First-principles data

Calculations on BiGdF$_6$ (Amm2, orthorhombic) with DFT-r2SCAN yield an average on-site plus induced spin moment μ$_s$ per Gd of 7 μB.
Calculations on MnTl$_3$Cl$_5$ (I4/mcm, tetragonal) with r2SCAN+U+rVV10 yield an average on-site plus induced spin moment μ$_s$ per Mn of 5 μB.